Relaxed structures from a DFT study of a Mo vacancy near the interface of amorphous HfO2 on monolayer MoS2

They can include metastable forms and reference structures, such as a clean host or a free molecule. Learned potentials proposed many of the starting structures, and made any amorphous part.

A periodic cell (H8Hf46Mo15O96S32, charge +3, net moment 1 μB), relaxed in r2SCAN+rVV10:
197
Lattice="12.6898 0 0 0 10.9897 0 0 0 19.6023" pbc="T T T"
S 6.093 3.991 1.548
S 7.697 6.75 1.545
S 3.015 9.495 1.547
S 1.337 1.192 1.637
S 4.505 1.229 1.587
S 7.695 1.25 1.556
S 10.883 1.25 1.626
S 2.921 3.937 1.596
S 9.302 4.005 1.555
S 12.481 3.98 1.592
S 1.394 6.679 1.566
S 4.491 6.744 1.575
S 10.928 6.788 1.6
S 6.14 9.504 1.575
S 9.32 9.504 1.63
S 12.625 9.426 1.955
Mo 6.111 0.336 3.133
Mo 4.527 3.074 3.139
Mo 7.692 3.094 3.1
Mo 2.925 5.785 3.127
Mo 6.105 5.83 3.105
Mo 9.287 5.848 3.103
Mo 4.536 8.6 3.107
Mo 7.685 8.56 3.135
Mo 2.948 0.295 3.185
Mo 9.262 0.353 3.151
Mo 12.416 0.366 3.242
Mo 1.351 3.048 3.182
Mo 10.866 3.109 3.151
Mo 12.496 5.818 3.156
Mo 10.858 8.6 3.219
S 1.362 6.77 4.635
S 2.9 9.444 4.627
S 4.537 1.247 4.706
S 7.671 1.282 4.69
S 10.789 1.303 4.734
S 2.954 3.982 4.721
S 6.122 4.009 4.671
S 9.258 4.037 4.67
S 12.457 4.004 4.717
S 4.519 6.749 4.666
S 7.688 6.732 4.673
S 10.855 6.732 4.697
S 6.104 9.492 4.7
S 9.23 9.485 4.687
S 1.34 1.224 4.759
S 12.412 9.563 4.945
O 11.925 9.944 6.38
H 9.499 10.188 6.594
O 2.453 2.098 7.202
H 8.701 3.756 7.182
O 12.062 2.259 7.26
H 10.902 7.364 7.305
O 9.458 10.837 7.311
H 6.224 5.521 7.432
O 11.859 7.373 7.434
O 6.709 6.36 7.532
Hf 10.3 1.666 7.607
O 1.47 4.757 7.57
O 3.567 6.635 7.587
O 8.649 2.962 7.742
O 5.247 3.946 7.755
O 1.829 9.831 7.846
O 4.271 9.838 7.757
O 5.12 1.135 8.227
Hf 3.058 0.544 8.28
Hf 0.982 2.831 8.346
Hf 3.502 4.744 8.254
Hf 12.671 9.14 8.347
O 10.92 4.726 8.35
O 7.582 9.045 8.441
Hf 12.654 5.738 8.55
Hf 6.475 2.648 8.635
Hf 3.22 8.263 8.555
Hf 5.962 10.246 8.797
O 1.188 7.548 8.876
O 7.515 0.737 9.109
O 1.024 1.085 9.258
Hf 7.201 7.076 9.261
O 10.733 8.978 9.327
O 10.45 0.886 9.367
O 9.152 6.5 9.399
Hf 9.093 10.131 9.366
O 2.882 3.208 9.549
O 5.276 8.141 9.511
O 7.426 4.514 9.577
Hf 9.533 4.475 9.786
O 0.51 4.251 9.89
O 3.703 5.536 10.127
O 3.162 0.176 10.261
O 0.46 9.682 10.269
O 12.167 6.581 10.391
O 5.913 2.586 10.511
O 11.083 3.267 10.684
O 2.985 8.257 10.65
O 5.822 10.634 10.726
O 8.469 8.615 10.812
O 8.553 2.72 10.945
Hf 10.221 7.44 10.945
O 6.469 6.312 11.096
Hf 1.153 0.516 11.169
Hf 0.874 7.936 11.156
O 8.88 0.017 11.258
Hf 4.568 7.019 11.258
Hf 7.108 1.137 11.403
Hf 10.325 1.604 11.35
Hf 2.925 4.004 11.438
O 10.249 5.446 11.437
Hf 6.787 4.231 11.572
Hf 12.197 4.731 11.69
Hf 4.066 10.282 11.839
O 1.512 5.473 11.918
O 1.787 2.303 12.068
O 11.656 8.319 12.104
O 12.042 0.754 12.169
O 4.856 4.29 12.275
O 5.185 8.659 12.436
O 2.096 10.267 12.451
Hf 8.27 9.361 12.746
O 4.574 0.735 12.985
O 6.879 2.495 13.009
O 8.185 4.741 13.004
O 9.29 7.465 12.967
O 1.499 7.926 13.005
O 3.753 6.6 13.113
O 7.144 10.946 13.145
O 9.816 1.751 13.295
O 12.322 3.602 13.371
O 9.964 9.893 13.504
O 12.198 6.179 13.599
O 2.776 4.067 13.657
Hf 1.799 6.117 13.975
Hf 1.344 2.625 14.137
Hf 11.071 7.991 14.061
Hf 11.196 0.405 14.156
O 6.023 6.003 14.178
Hf 8.55 3.092 14.281
Hf 5.034 7.807 14.302
O 7.186 8.379 14.348
Hf 5.918 0.96 14.432
Hf 4.639 4.521 14.447
Hf 8.06 6.352 14.371
Hf 1.621 9.498 14.362
O 12.266 9.636 14.543
O 1.722 0.582 14.647
O 3.578 9.169 14.81
O 4.802 2.558 15.131
O 10.003 6.224 15.104
Hf 11.581 4.834 15.165
O 0.948 4.621 15.313
O 12.464 1.805 15.353
O 1.398 7.583 15.353
O 7.536 1.853 15.517
O 10.201 3.326 15.459
O 7.825 4.598 15.498
O 3.439 5.872 15.462
O 5.73 10.376 15.645
O 10.191 0.598 15.817
O 9.939 8.776 15.865
O 2.281 2.645 16.101
O 11.995 6.645 16.338
O 5.26 7.867 16.333
O 7.866 7.006 16.455
O 5.299 4.566 16.602
Hf 7.094 8.972 16.557
O 1.657 9.725 16.622
Hf 1.293 0.768 16.71
Hf 3.909 9.566 16.827
Hf 11.242 2.15 17.043
Hf 4.248 2.509 17.098
Hf 10.178 7.17 17.087
O 11.846 4.16 17.157
Hf 0.836 7.791 17.22
O 8.096 10.592 17.163
O 3.356 0.583 17.295
Hf 1.241 4.042 17.28
Hf 7.208 5.143 17.315
O 12.088 0.176 17.413
Hf 3.816 6.045 17.434
Hf 10.276 10.238 17.355
Hf 7.768 1.621 17.489
O 1.627 5.986 17.841
O 3.087 7.97 17.792
O 5.824 1.624 17.927
O 11.623 8.505 17.935
O 0.56 2.273 18.014
O 7.834 3.508 18.138
O 3.263 4.056 18.059
O 5.671 9.508 18.129
O 9.764 1.341 18.211
O 9.184 5.731 18.235
O 8.978 8.572 18.257
O 5.689 6.201 18.512
H 5.861 10.398 18.468
H 9.561 4.911 18.576
H 5.848 7.088 18.863
H 8.875 8.344 19.185

A periodic cell (H8Hf46Mo15O96S32, charge +1, net moment 1 μB), relaxed in r2SCAN+rVV10:
197
Lattice="12.6898 0 0 0 10.9897 0 0 0 19.6023" pbc="T T T"
S 6.005 4.146 1.54
S 1.25 6.757 1.539
S 4.349 6.919 1.54
S 7.605 6.901 1.534
S 2.977 9.712 1.484
S 1.236 1.317 1.648
S 4.432 1.399 1.573
S 7.629 1.413 1.557
S 2.808 4.052 1.587
S 9.219 4.146 1.588
S 12.358 4.1 1.623
S 10.829 6.921 1.625
S 9.265 9.649 1.632
S 6.084 9.682 1.551
S 10.812 1.376 1.667
S 12.604 9.522 2.05
Mo 4.438 8.807 3.046
Mo 6.04 0.501 3.118
Mo 4.442 3.228 3.125
Mo 7.596 3.249 3.112
Mo 2.766 5.92 3.08
Mo 5.987 5.996 3.073
Mo 9.175 5.994 3.122
Mo 7.601 8.716 3.112
Mo 2.878 0.474 3.167
Mo 9.171 0.495 3.165
Mo 1.249 3.174 3.188
Mo 10.768 3.231 3.192
Mo 12.369 5.936 3.181
Mo 12.34 0.475 3.286
Mo 10.784 8.732 3.252
S 4.367 6.937 4.59
S 2.889 9.645 4.628
S 4.469 1.416 4.688
S 7.576 1.435 4.699
S 2.864 4.13 4.697
S 12.36 4.12 4.739
S 6.009 4.193 4.655
S 9.147 4.184 4.695
S 1.255 6.827 4.673
S 7.554 6.894 4.653
S 10.746 6.854 4.717
S 6.018 9.647 4.663
S 9.128 9.618 4.678
S 1.287 1.356 4.76
S 10.697 1.41 4.765
S 12.374 9.67 4.976
O 11.921 10.046 6.466
H 9.29 10.129 6.589
H 8.826 3.646 7.122
H 11.076 7.35 7.059
O 2.509 2.109 7.245
O 12.079 2.261 7.302
O 9.407 10.741 7.336
H 6.248 5.464 7.413
O 11.981 7.384 7.394
Hf 10.349 1.543 7.547
O 1.515 4.734 7.6
O 6.717 6.306 7.55
O 3.604 6.591 7.64
O 8.785 2.922 7.778
O 5.287 3.893 7.776
O 4.297 9.807 7.786
O 1.859 9.814 7.867
O 5.154 1.098 8.242
Hf 3.09 0.526 8.282
Hf 3.536 4.691 8.257
O 10.978 4.79 8.348
Hf 12.684 9.159 8.316
Hf 1.005 2.82 8.353
Hf 0.024 5.75 8.549
O 7.597 8.991 8.453
Hf 6.523 2.604 8.638
Hf 3.238 8.237 8.562
Hf 5.988 10.208 8.801
O 1.212 7.554 8.914
O 7.539 0.692 9.133
O 10.49 0.794 9.342
O 1.056 1.065 9.259
Hf 7.217 7.034 9.257
O 10.757 8.904 9.346
O 9.159 6.453 9.41
Hf 9.125 10.064 9.368
O 5.304 8.103 9.525
O 2.921 3.174 9.583
O 7.463 4.448 9.568
Hf 9.577 4.431 9.732
O 0.544 4.23 9.893
O 3.732 5.495 10.147
O 3.189 0.156 10.271
O 0.459 9.688 10.267
O 12.21 6.55 10.416
O 5.948 2.538 10.511
O 11.117 3.212 10.639
O 3.019 8.243 10.661
O 5.839 10.589 10.733
O 8.489 8.559 10.824
O 8.586 2.664 10.939
Hf 10.247 7.384 10.942
O 6.493 6.253 11.092
Hf 0.884 7.951 11.147
Hf 1.185 0.493 11.162
Hf 4.598 6.983 11.248
Hf 10.352 1.554 11.316
O 8.912 10.953 11.257
Hf 7.142 1.084 11.395
O 10.279 5.385 11.413
Hf 2.971 3.968 11.454
Hf 6.829 4.178 11.566
Hf 12.229 4.684 11.671
Hf 4.082 10.229 11.836
O 1.538 5.401 11.944
O 1.816 2.266 12.078
O 11.672 8.291 12.106
O 12.068 0.725 12.159
O 4.904 4.225 12.29
O 5.215 8.614 12.444
O 2.105 10.214 12.44
Hf 8.292 9.306 12.749
O 4.583 0.668 13.004
O 6.913 2.439 13.004
O 8.221 4.689 13.003
O 9.32 7.409 12.97
O 1.525 7.877 12.998
O 3.779 6.549 13.096
O 7.167 10.892 13.139
O 9.844 1.708 13.271
O 12.343 3.561 13.364
O 9.982 9.847 13.504
O 12.218 6.142 13.607
O 2.816 4.016 13.675
Hf 1.827 6.073 13.973
Hf 11.218 0.365 14.139
Hf 1.366 2.584 14.133
Hf 11.094 7.946 14.062
O 6.055 5.956 14.167
Hf 8.578 3.037 14.276
Hf 5.052 7.748 14.302
O 7.213 8.324 14.35
Hf 5.945 0.902 14.432
Hf 8.089 6.301 14.375
Hf 1.64 9.448 14.359
Hf 4.676 4.472 14.453
O 12.289 9.597 14.528
O 1.746 0.534 14.636
O 3.595 9.111 14.807
O 4.832 2.502 15.126
O 10.031 6.175 15.111
Hf 11.606 4.787 15.165
O 12.485 1.756 15.337
O 0.976 4.572 15.306
O 1.397 7.539 15.348
O 10.228 3.275 15.447
O 3.481 5.852 15.447
O 7.566 1.797 15.514
O 7.846 4.545 15.49
O 5.751 10.317 15.634
O 10.216 0.546 15.798
O 9.976 8.717 15.855
O 2.302 2.593 16.09
O 5.282 7.813 16.328
O 12.023 6.574 16.367
O 7.893 6.952 16.454
O 5.326 4.52 16.58
Hf 7.11 8.91 16.57
O 1.679 9.677 16.614
Hf 1.317 0.719 16.7
Hf 3.932 9.517 16.827
Hf 11.267 2.095 17.035
Hf 4.273 2.454 17.093
O 11.874 4.099 17.146
Hf 10.211 7.123 17.099
O 8.12 10.534 17.133
Hf 0.866 7.739 17.229
O 3.381 0.533 17.273
Hf 1.269 3.988 17.277
Hf 7.24 5.088 17.317
Hf 10.301 10.19 17.347
O 12.113 0.124 17.389
Hf 3.841 5.998 17.434
Hf 7.791 1.56 17.491
O 1.669 5.931 17.805
O 3.102 7.921 17.77
O 5.847 1.571 17.906
O 11.653 8.467 17.919
O 0.582 2.215 17.995
O 3.291 4.002 18.034
O 7.872 3.447 18.11
O 5.691 9.445 18.115
O 9.79 1.272 18.188
O 9.202 5.677 18.219
O 9.014 8.531 18.253
O 5.709 6.106 18.497
H 5.874 10.306 18.522
H 9.572 4.897 18.649
H 5.869 6.878 19.054
H 8.917 8.364 19.197

A periodic cell (H8Hf46Mo15O96S32, charge +2, net moment 2 μB), relaxed in r2SCAN+rVV10:
197
Lattice="12.6898 0 0 0 10.9897 0 0 0 19.6023" pbc="T T T"
S 6.041 4.078 1.548
S 7.639 6.834 1.54
S 1.279 1.274 1.635
S 4.461 1.322 1.579
S 7.651 1.34 1.556
S 10.837 1.331 1.643
S 2.858 4.017 1.598
S 9.253 4.084 1.573
S 12.414 4.051 1.604
S 1.326 6.766 1.6
S 4.413 6.841 1.585
S 10.866 6.861 1.599
S 2.965 9.589 1.554
S 6.092 9.598 1.566
S 9.276 9.588 1.624
S 12.587 9.5 1.992
Mo 6.067 0.425 3.128
Mo 4.477 3.155 3.135
Mo 7.636 3.179 3.107
Mo 2.854 5.848 3.14
Mo 6.046 5.918 3.099
Mo 9.224 5.932 3.109
Mo 7.633 8.647 3.122
Mo 4.495 8.713 3.111
Mo 2.897 0.404 3.166
Mo 9.207 0.436 3.154
Mo 1.292 3.126 3.187
Mo 10.813 3.185 3.173
Mo 12.412 5.888 3.157
Mo 10.811 8.673 3.224
Mo 12.369 0.435 3.259
S 2.907 9.543 4.64
S 4.491 1.331 4.699
S 7.617 1.366 4.694
S 10.735 1.367 4.748
S 2.903 4.048 4.723
S 6.061 4.102 4.667
S 9.196 4.122 4.681
S 12.405 4.082 4.732
S 1.324 6.8 4.662
S 4.456 6.843 4.656
S 7.622 6.824 4.665
S 10.798 6.799 4.698
S 6.069 9.586 4.695
S 9.177 9.561 4.675
S 1.311 1.298 4.754
S 12.4 9.615 4.938
O 11.943 9.979 6.406
H 9.379 10.156 6.58
H 8.765 3.7 7.147
O 2.483 2.102 7.223
H 10.99 7.35 7.178
O 12.073 2.257 7.28
O 9.449 10.778 7.322
H 6.238 5.488 7.425
O 11.927 7.372 7.408
O 6.713 6.33 7.542
Hf 10.324 1.603 7.572
O 1.497 4.743 7.585
O 3.586 6.611 7.617
O 8.719 2.943 7.761
O 5.27 3.918 7.766
O 4.288 9.821 7.77
O 1.849 9.821 7.857
O 5.14 1.116 8.234
Hf 3.078 0.535 8.281
Hf 0.995 2.823 8.347
Hf 3.522 4.714 8.258
O 10.954 4.76 8.348
Hf 12.68 9.146 8.323
O 7.593 9.016 8.444
Hf 6.503 2.624 8.636
Hf 12.688 5.742 8.55
Hf 3.232 8.25 8.559
Hf 5.978 10.226 8.798
O 1.202 7.551 8.893
O 7.531 0.712 9.117
O 1.043 1.074 9.257
Hf 7.211 7.053 9.259
O 10.75 8.935 9.333
O 10.47 0.839 9.351
O 9.157 6.474 9.402
Hf 9.114 10.093 9.364
O 5.293 8.12 9.518
O 2.905 3.188 9.566
O 7.445 4.48 9.573
Hf 9.557 4.45 9.756
O 0.53 4.237 9.891
O 3.721 5.512 10.139
O 3.178 0.164 10.266
O 0.46 9.685 10.263
O 12.193 6.563 10.404
O 5.933 2.56 10.51
O 11.102 3.237 10.658
O 3.004 8.248 10.655
O 5.833 10.61 10.728
O 8.482 8.584 10.815
O 8.572 2.69 10.939
Hf 10.237 7.408 10.942
O 6.483 6.281 11.095
Hf 0.879 7.946 11.149
Hf 1.171 0.502 11.163
Hf 10.341 1.577 11.329
Hf 4.585 6.998 11.253
O 8.899 10.976 11.254
Hf 7.129 1.108 11.397
Hf 2.952 3.981 11.447
O 10.266 5.412 11.422
Hf 6.81 4.202 11.568
Hf 12.215 4.704 11.679
Hf 4.076 10.253 11.836
O 1.528 5.429 11.932
O 1.804 2.28 12.073
O 11.665 8.305 12.103
O 12.056 0.736 12.161
O 4.883 4.253 12.285
O 5.203 8.634 12.439
O 2.101 10.234 12.442
Hf 8.282 9.33 12.744
O 4.577 0.698 12.995
O 6.898 2.463 13.005
O 8.205 4.712 13.003
O 9.307 7.433 12.967
O 1.513 7.896 12.998
O 3.769 6.572 13.105
O 7.157 10.915 13.139
O 9.831 1.727 13.279
O 12.334 3.578 13.366
O 9.974 9.867 13.502
O 12.208 6.157 13.6
O 2.799 4.037 13.667
Hf 1.815 6.091 13.972
Hf 11.208 0.382 14.144
Hf 1.357 2.6 14.133
Hf 11.083 7.965 14.059
O 6.04 5.976 14.174
Hf 8.565 3.061 14.277
Hf 5.046 7.776 14.301
O 7.202 8.349 14.347
Hf 5.933 0.928 14.43
Hf 8.076 6.323 14.373
Hf 1.631 9.468 14.358
Hf 4.659 4.493 14.451
O 12.279 9.613 14.533
O 1.736 0.553 14.639
O 3.587 9.135 14.806
O 4.819 2.526 15.128
O 10.018 6.196 15.107
Hf 11.595 4.807 15.163
O 12.476 1.776 15.342
O 0.963 4.593 15.308
O 1.398 7.556 15.348
O 7.552 1.822 15.514
O 10.216 3.296 15.451
O 7.836 4.568 15.494
O 3.459 5.856 15.456
O 5.741 10.341 15.635
O 10.205 0.568 15.804
O 9.96 8.742 15.858
O 2.293 2.615 16.094
O 5.272 7.837 16.33
O 12.01 6.604 16.352
O 7.88 6.976 16.454
O 5.312 4.539 16.592
Hf 7.102 8.938 16.562
O 1.668 9.696 16.616
Hf 1.305 0.739 16.702
Hf 3.92 9.536 16.824
Hf 11.255 2.119 17.036
Hf 4.26 2.476 17.094
O 11.86 4.126 17.15
Hf 10.196 7.143 17.092
O 8.108 10.56 17.145
Hf 0.851 7.76 17.222
O 3.368 0.552 17.284
Hf 1.255 4.011 17.277
Hf 7.223 5.113 17.315
Hf 10.289 10.211 17.347
O 12.101 0.146 17.399
Hf 3.828 6.016 17.435
Hf 7.78 1.588 17.489
O 1.646 5.954 17.831
O 3.095 7.941 17.78
O 5.835 1.59 17.914
O 11.64 8.482 17.925
O 0.571 2.24 18.001
O 3.275 4.024 18.046
O 7.848 3.474 18.125
O 5.68 9.479 18.119
O 9.776 1.305 18.194
O 9.193 5.698 18.223
O 8.999 8.549 18.252
O 5.695 6.149 18.508
H 5.865 10.362 18.479
H 9.568 4.897 18.607
H 5.856 6.989 18.956
H 8.902 8.367 19.192

A periodic cell (H8Hf46Mo15O96S32, charge +2, net moment 2 μB), relaxed in r2SCAN+rVV10:
197
Lattice="12.6898 0 0 0 10.9897 0 0 0 19.6023" pbc="T T T"
S 12.437 9.719 1.437
S 7.687 1.441 1.513
S 10.876 1.455 1.512
S 12.509 4.143 1.546
S 6.104 4.181 1.548
S 9.306 4.166 1.52
S 7.688 6.908 1.513
S 10.923 6.904 1.493
S 9.278 9.704 1.496
S 1.395 1.404 1.553
S 4.54 1.435 1.573
S 2.949 4.165 1.604
S 4.487 6.945 1.618
S 2.938 9.666 1.638
S 6.101 9.68 1.567
S 1.385 6.953 1.658
Mo 10.9 8.773 3.006
Mo 2.98 0.493 3.145
Mo 6.135 0.519 3.115
Mo 9.286 0.528 3.058
Mo 12.447 0.499 3.055
Mo 1.37 3.218 3.146
Mo 4.551 3.258 3.142
Mo 7.714 3.268 3.08
Mo 10.891 3.268 3.095
Mo 6.122 6.012 3.112
Mo 9.307 6.012 3.054
Mo 12.508 5.968 3.101
Mo 7.714 8.74 3.067
Mo 2.943 5.969 3.187
Mo 4.555 8.783 3.17
S 12.548 9.609 4.474
S 10.859 1.416 4.624
S 9.302 4.198 4.639
S 7.739 6.926 4.64
S 10.896 6.941 4.586
S 9.327 9.654 4.564
S 1.334 1.357 4.673
S 4.563 1.42 4.701
S 7.727 1.444 4.65
S 2.964 4.12 4.728
S 6.156 4.183 4.67
S 12.465 4.157 4.684
S 1.376 6.844 4.719
S 4.561 6.921 4.714
S 2.986 9.649 4.697
S 6.188 9.678 4.686
H 9.075 10.073 6.717
H 11.117 7.416 7.149
O 2.458 2.017 7.165
H 9.075 3.39 7.167
O 11.844 10.603 7.156
O 12.06 2.539 7.26
O 9.117 10.805 7.341
H 6.282 5.412 7.432
O 12.056 7.495 7.355
O 6.694 6.292 7.512
Hf 10.718 1.17 7.577
O 1.565 4.757 7.569
O 3.602 6.617 7.588
O 5.3 3.865 7.755
O 4.28 9.788 7.78
O 8.979 2.768 7.908
O 1.873 9.778 7.922
O 5.141 1.077 8.232
Hf 3.072 0.509 8.299
Hf 1.014 2.845 8.314
Hf 3.574 4.722 8.259
O 10.988 4.966 8.316
Hf 12.626 9.275 8.378
O 7.544 8.965 8.457
Hf 0.071 5.808 8.554
Hf 3.222 8.216 8.61
Hf 6.562 2.573 8.651
Hf 5.952 10.196 8.832
O 1.254 7.519 9.013
O 7.477 0.663 9.234
Hf 7.181 7.03 9.241
O 0.998 1.097 9.257
O 9.088 6.413 9.41
O 10.675 8.823 9.379
Hf 9.073 10.04 9.41
O 10.501 0.662 9.454
O 2.941 3.175 9.536
O 7.456 4.376 9.529
O 5.267 8.079 9.544
Hf 9.588 4.38 9.604
O 0.553 4.242 9.863
O 3.684 5.529 10.134
O 3.131 0.163 10.295
O 0.404 9.699 10.326
O 12.177 6.531 10.433
O 5.917 2.526 10.508
O 11.104 3.166 10.563
O 3.023 8.271 10.734
O 8.419 8.525 10.836
O 5.758 10.566 10.761
Hf 10.192 7.332 10.932
O 8.537 2.637 11.002
O 6.47 6.209 11.064
Hf 1.129 0.509 11.167
Hf 0.849 7.937 11.158
Hf 10.29 1.552 11.331
Hf 4.588 6.961 11.283
O 8.856 10.92 11.306
Hf 7.079 1.052 11.42
Hf 2.927 3.965 11.428
O 10.241 5.319 11.366
Hf 6.825 4.151 11.542
Hf 12.186 4.652 11.624
Hf 4.009 10.184 11.845
O 1.5 5.394 11.943
O 1.765 2.287 12.066
O 11.617 8.259 12.115
O 12.029 0.742 12.206
O 4.865 4.244 12.266
O 5.206 8.592 12.467
O 2.036 10.23 12.464
Hf 8.248 9.287 12.756
O 4.513 0.62 13.038
O 6.84 2.424 13.03
O 8.174 4.672 13.025
O 9.266 7.382 12.978
O 1.487 7.87 13.014
O 3.743 6.54 13.13
O 7.112 10.866 13.169
O 9.794 1.682 13.305
O 12.291 3.559 13.358
O 9.94 9.822 13.529
O 12.18 6.134 13.62
O 2.774 4.002 13.665
Hf 1.78 6.058 13.969
Hf 11.054 7.928 14.049
Hf 11.169 0.342 14.145
Hf 1.313 2.58 14.127
O 6.009 5.948 14.192
Hf 8.524 3.014 14.278
Hf 5.017 7.745 14.321
Hf 5.883 0.886 14.435
Hf 4.63 4.456 14.43
Hf 8.043 6.28 14.384
O 7.176 8.315 14.383
Hf 1.595 9.442 14.366
O 12.244 9.571 14.559
O 1.699 0.531 14.659
O 3.554 9.105 14.823
O 4.786 2.503 15.139
O 9.984 6.164 15.124
Hf 11.559 4.773 15.15
O 0.927 4.555 15.307
O 12.44 1.75 15.356
O 1.383 7.522 15.363
O 7.514 1.783 15.532
O 10.177 3.265 15.461
O 7.803 4.525 15.515
O 3.423 5.802 15.469
O 5.709 10.31 15.673
O 10.178 0.532 15.83
O 9.897 8.72 15.891
O 2.259 2.589 16.106
O 11.98 6.578 16.362
O 5.242 7.801 16.354
O 7.84 6.932 16.474
O 5.278 4.503 16.62
Hf 7.083 8.904 16.567
O 1.635 9.671 16.634
Hf 1.273 0.714 16.709
Hf 3.891 9.509 16.835
Hf 11.216 2.096 17.035
Hf 4.225 2.456 17.099
Hf 10.158 7.105 17.089
O 11.824 4.101 17.154
Hf 0.82 7.731 17.222
O 8.073 10.53 17.203
O 3.334 0.526 17.304
Hf 1.216 3.985 17.277
Hf 7.179 5.078 17.322
O 12.064 0.124 17.431
Hf 3.794 5.985 17.435
Hf 10.249 10.179 17.365
Hf 7.739 1.564 17.497
O 3.065 7.912 17.8
O 5.796 1.569 17.941
O 1.608 5.926 17.857
O 11.601 8.452 17.944
O 0.537 2.22 18.02
O 3.237 3.994 18.069
O 5.652 9.434 18.148
O 9.738 1.297 18.216
O 7.806 3.45 18.163
O 9.166 5.67 18.248
O 8.948 8.493 18.271
O 5.652 6.142 18.54
H 5.851 10.325 18.478
H 9.544 4.838 18.558
H 5.806 7.044 18.851
H 8.803 8.205 19.177
